DFT results

* hexafluoroacetylacetone (enol) adsorbed on bare Ir(111), molecular adsorption, coverage 0.98 nm⁻²: rev-vdW-DF2 shortest C_ads–Ir_surf bond distance 2.14 Å
* CHCNCH adsorbed on Al/Ir-terminated IrAl(110): rev-vdW-DF2 smallest bond length between C of the adsorbate and Ir of the surface 2.09 Å, smallest bond length between C of the adsorbate and Al of the surface 2.17 Å, d(C–H) in the adsorbate 1.10 Å, r(C–C) within the adsorbate 1.42 Å, longest carbon-nitrogen bond length in the adsorbate 1.40 Å
* HCO adspecies on the Si-terminated (011) surface of IrSi (cell axes b < a < c): rev-vdW-DF2 smallest bond length between C of the adsorbate and Ir of the surface 1.95 Å, smallest bond length between C of the adsorbate and Si of the surface 2.37 Å, smallest bond length between O of the adsorbate and Si of the surface 1.81 Å, d(C–H) in the adsorbate 1.10 Å, d(C–O) in the adsorbate 1.30 Å
* monomeric trimethylaluminum on bare IrO2(110), molecular adsorption, coverage 0.83 nm⁻²: rev-vdW-DF2 (remark: the thin slab distorts; at best metastable, as a reacted form is lower in r2SCAN+rVV10) shortest C_ads–Ir_surf bond distance 2.42 Å